DFT results

Within r²SCAN+U, orthorhombic lithium vanadyl phosphate is found to have a V_zz(Li) of -0.113 ×10²¹ V/m², a Li quadrupolar asymmetry parameter η_Q of 0.20, a Li quadrupolar coupling magnitude of 0.109 MHz, a highest ν_NQR(Li) of 0.055 MHz, a V_zz(V) of 7.19 ×10²¹ V/m² and a V quadrupolar asymmetry parameter η_Q of 0.16.

Within r²SCAN+rVV10, AgHg₂GaTe₄ in I-42m is found to have a V_zz(Te) of -20.0 ×10²¹ V/m² and a Te quadrupolar asymmetry parameter η_Q of 0.83.

Nb₄V₂Zn₃C₃ in C2/c was studied in DFT-r2SCAN, where its V_zz(V) equals 0.85 ×10²¹ V/m², its V quadrupolar asymmetry parameter η_Q equals 0.17, its V quadrupolar coupling magnitude equals 1.06 MHz and its highest ν_NQR(V) equals 0.227 MHz.

Within DFT-r2SCAN, SrMgSn in Pnma is found to have a V_zz(Sr) of 2.58 ×10²¹ V/m², a Sr quadrupolar asymmetry parameter η_Q of 0.20, a Sr quadrupolar coupling magnitude of 19.0 MHz, a highest ν_NQR(Sr) of 3.16 MHz, a V_zz(Mg) of 0.51 ×10²¹ V/m² and a Mg quadrupolar asymmetry parameter η_Q of 0.17.

Ca₈InN₄ in I4/m was studied in DFT-r2SCAN, where its V_zz(In) equals 16.0 ×10²¹ V/m², its In quadrupolar asymmetry parameter η_Q equals 0.00, its In quadrupolar coupling magnitude equals 298 MHz, its highest ν_NQR(In) equals 49.6 MHz, its V_zz(N) equals -0.97 ×10²¹ V/m² and its N quadrupolar asymmetry parameter η_Q equals 0.97.

Within DFT-r2SCAN, Y2MnPt3Ga4 in P-4m2 is found to have a V_zz(Y) of 5.20 ×10²¹ V/m², an Y quadrupolar asymmetry parameter η_Q of 0.38, a V_zz(Mn) of 0.67 ×10²¹ V/m², a Mn quadrupolar asymmetry parameter η_Q of 0.61, a Mn quadrupolar coupling magnitude of 5.34 MHz and a highest ν_NQR(Mn) of 1.51 MHz.

V6O11F in C2 was studied in r²SCAN+U, where its V_zz(F) equals -8.01 ×10²¹ V/m² and its F quadrupolar asymmetry parameter η_Q equals 0.27.

Within DFT-r2SCAN, Cr4ZnGaN2 in P-6m2 is found to have a V_zz(Zn) of -6.56 ×10²¹ V/m², a Zn quadrupolar asymmetry parameter η_Q of 0.37, a Zn quadrupolar coupling magnitude of 19.3 MHz, a highest ν_NQR(Zn) of 5.65 MHz, a V_zz(Ga) of -12.2 ×10²¹ V/m² and a Ga quadrupolar asymmetry parameter η_Q of 0.11.